| crystal | symmetry | case | functional | remark | defect formation energy [eV] |
|---|---|---|---|---|---|
| NbRhSi | Pnma | neutral Nb-on-Rh antisite, 24-atom cell, from the pure elements | r2SCAN+SOC | doubtful: it includes the strain energy of another functional's geometry | 2.2 |